compound	space group	case	theory	computed smallest direct gap [eV]
Rb2GeClBr5	I4mm	+2.4% biaxial strain in the (001) plane, other dimensions held	PBEsol	0.877